rev-vdW-DF2 predicts that an ordered monolayer of the carboxylic acid C5H10O2 (R-COOH → RCOO* + H*, R = butyl, H* on a surface anion) on bare tetragonal SrTiO3(001), SrO-ended (3.3 molecules per nm², 1 per cell) has a number of gauche defects in the tails of 0 per cell, a ⟨N_bonds⟩ (molecule–surface) of 4 per molecule and an avg. bond length, adsorbate O to substrate Sr of 2.69 Å.
rev-vdW-DF2 predicts that an ordered monolayer of the sulfonic acid C8H18O3S (R-SO3H → RSO3* + H*, R = octyl, H* on a surface anion) on bare rutile GeO2(110) (3.74 molecules per nm², 2 per cell) (remark: sensitive to the slab's thickness) has a number of gauche defects in the tails of 0 per cell, a ⟨N_bonds⟩ (molecule–surface) of 1.5 per molecule and an avg. bond length, adsorbate O to substrate Ge of 2.00 Å.
rev-vdW-DF2 gives an ordered monolayer of the amine C12H27N (R-NH2 → RNH2*, R = dodecyl) on bare hex-La₂O₃(0001) (4.99 molecules per nm², 2 per cell) a number of gauche defects in the tails of 0 per cell, a ⟨N_bonds⟩ (molecule–surface) of 1 per molecule and an avg. bond length, adsorbate N to substrate La of 2.88 Å.
rev-vdW-DF2 gives an ordered monolayer of the carboxylic acid C19H38O2 (R-COOH → RCOO* + ½ H2, R = octadecyl) on pristine (110) facet of Nb (4.34 molecules per nm², 1 per cell) (remark: a carboxylate has bent over, and binds through its carbon too) a number of gauche defects in the tails of 0 per cell, a ⟨N_bonds⟩ (molecule–surface) of 9 per molecule, an avg. bond length, adsorbate O to substrate Nb of 2.30 Å and an avg. bond length, adsorbate C to substrate Nb of 2.50 Å.
rev-vdW-DF2 predicts that an ordered monolayer of the phosphonic acid C11H25O4P (R-PO(OH)2 → RPO3H* + ½ H2, R = 11-hydroxyundecyl) on pristine (110) facet of Ta (3.72 molecules per nm², 2 per cell) has a number of gauche defects in the tails of 0 per cell, a ⟨N_bonds⟩ (molecule–surface) of 3.5 per molecule and an avg. bond length, adsorbate O to substrate Ta of 2.30 Å.
rev-vdW-DF2 gives an ordered monolayer of the carboxylic acid C12H25NO2 (R-COOH → RCOO* + H*, R = 11-aminoundecyl, H* on a surface anion) on pristine m-ZrO₂(1̄11) (2.25 molecules per nm², 1 per cell) a number of gauche defects in the tails of 0 per cell, a ⟨N_bonds⟩ (molecule–surface) of 2 per molecule and an avg. bond length, adsorbate O to substrate Zr of 2.25 Å.
rev-vdW-DF2 gives an ordered monolayer of the alkyne C12H5F17 (R-C≡CH → RCC* + ½ H2, R = 1H,1H,2H,2H-perfluorodecyl) on pristine (111) facet of Ni (2.75 molecules per nm², 1 per cell) a number of gauche defects in the tails of 0 per cell, a ⟨N_bonds⟩ (molecule–surface) of 6 per molecule and an avg. bond length, adsorbate C to substrate Ni of 1.99 Å.
rev-vdW-DF2 predicts that an ordered monolayer of the carboxylic acid C13H23F3O2 (R-COOH → RCOO* + H*, R = 12,12,12-trifluorododecyl, H* on a surface anion) on bare rutile TiO2(110) (3.49 molecules per nm², 2 per cell) (remark: sensitive to the slab's thickness) has a number of gauche defects in the tails of 0 per cell, a ⟨N_bonds⟩ (molecule–surface) of 1.5 per molecule and an avg. bond length, adsorbate O to substrate Ti of 2.06 Å.
rev-vdW-DF2 predicts that an ordered monolayer of the sulfonic acid C18H38O3S (R-SO3H → RSO3* + ½ H2, R = octadecyl) on pristine (111) facet of Ir (5.24 molecules per nm², 1 per cell) has a number of gauche defects in the tails of 0 per cell, a ⟨N_bonds⟩ (molecule–surface) of 3 per molecule and an avg. bond length, adsorbate O to substrate Ir of 2.27 Å.
rev-vdW-DF2 gives an ordered monolayer of the carboxylic acid C5H10O2 (R-COOH → RCOO* + ½ H2, R = butyl) on bare Cu(110) (4.46 molecules per nm², 2 per cell) a number of gauche defects in the tails of 0 per cell, a ⟨N_bonds⟩ (molecule–surface) of 2 per molecule and an avg. bond length, adsorbate O to substrate Cu of 1.94 Å.
rev-vdW-DF2 predicts that an ordered monolayer of the phosphonic acid C4H11O3P (R-PO(OH)2 → RPO3H* + ½ H2, R = butyl) on bare β-Mo2N(001) (3.69 molecules per nm², 2 per cell) (remark: r2SCAN+rVV10's magnetism here may be an artefact; protons moved, so the layer isn't quite the equation's product) has a number of gauche defects in the tails of 0 per cell, a ⟨N_bonds⟩ (molecule–surface) of 3 per molecule and an avg. bond length, adsorbate O to substrate Mo of 2.17 Å.
rev-vdW-DF2 predicts that an ordered monolayer of the phosphonic acid C6H6F9O3P (R-PO(OH)2 → RPO3H* + ½ H2, R = 1H,1H,2H,2H-perfluorohexyl) on pristine (0001) facet of Ru (3.17 molecules per nm², 2 per cell) has a number of gauche defects in the tails of 0 per cell, a ⟨N_bonds⟩ (molecule–surface) of 3 per molecule and an avg. bond length, adsorbate O to substrate Ru of 2.27 Å.
rev-vdW-DF2 predicts that an ordered monolayer of the sulfonic acid C8H18O3S (R-SO3H → RSO3* + H*, R = octyl, H* on a surface anion) on unmodified MgO (100) surface (4.55 molecules per nm², 2 per cell) has a number of gauche defects in the tails of 0 per cell, a ⟨N_bonds⟩ (molecule–surface) of 2 per molecule and an avg. bond length, adsorbate O to substrate Mg of 2.05 Å.
rev-vdW-DF2 gives an ordered monolayer of the carboxylic acid C9H18O2 (R-COOH → RCOO* + ½ H2, R = octyl) on bare tetragonal W₂N(001), of the β-Mo₂N type (3.64 molecules per nm², 2 per cell) a number of gauche defects in the tails of 0 per cell, a ⟨N_bonds⟩ (molecule–surface) of 2 per molecule and an avg. bond length, adsorbate O to substrate W of 2.11 Å.
rev-vdW-DF2 gives an ordered monolayer of the phosphonic acid C4H11O3P (R-PO(OH)2 → RPO3H* + ½ H2, R = butyl) on bare WC(0001), ending in W (3.9 molecules per nm², 2 per cell) a number of gauche defects in the tails of 0 per cell, a ⟨N_bonds⟩ (molecule–surface) of 3 per molecule and an avg. bond length, adsorbate O to substrate W of 2.26 Å.
rev-vdW-DF2 gives an ordered monolayer of the phosphonic acid C8H19O3P (R-PO(OH)2 → RPO3H* + H*, R = octyl, H* on a surface anion) on clean alpha-Al₂O₃ (11̄02) (4.11 molecules per nm², 1 per cell) a number of gauche defects in the tails of 0 per cell, a ⟨N_bonds⟩ (molecule–surface) of 2 per molecule and an avg. bond length, adsorbate O to substrate Al of 1.85 Å.
rev-vdW-DF2 gives an ordered monolayer of the alkyne C14H26 (R-C≡CH → RCC* + ½ H2, R = dodecyl) on pristine (111) facet of Pt (3.75 molecules per nm², 1 per cell) a number of gauche defects in the tails of 0 per cell, a ⟨N_bonds⟩ (molecule–surface) of 4 per molecule and an avg. bond length, adsorbate C to substrate Pt of 2.08 Å.
rev-vdW-DF2 gives an ordered monolayer of the aminosilane C14H16F17NSi (O-H* + R-SiMe2(NMe2) → O-SiMe2R* + HNMe2, R = 1H,1H,2H,2H-perfluorodecyl) on hydroxylated monoclinic-phase HfO₂ (1̄11) bearing 2.3/nm² terminal OH and 2.3/nm² bridging OH (2.29 molecules per nm², 1 per cell) a number of gauche defects in the tails of 0 per cell, a ⟨N_bonds⟩ (molecule–surface) of 1 per molecule and a d(Si_mol–O_surf) of 1.66 Å.
rev-vdW-DF2 gives an ordered monolayer of the sulfonic acid C12H26O3S (R-SO3H → RSO3* + ½ H2, R = dodecyl) on bare NiAl(110) (3.46 molecules per nm², 2 per cell) a number of gauche defects in the tails of 0 per cell, a ⟨N_bonds⟩ (molecule–surface) of 2 per molecule and an avg. bond length, adsorbate O to substrate Al of 1.92 Å.
rev-vdW-DF2 gives an ordered monolayer of the amine C8H19N (R-NH2 → RNH2*, R = octyl) on unpassivated θ-TaN(0001), Ta-terminated (4.48 molecules per nm², 1 per cell) a number of gauche defects in the tails of 0 per cell, a ⟨N_bonds⟩ (molecule–surface) of 1 per molecule and a d(N_mol–Ta_surf) of 2.33 Å.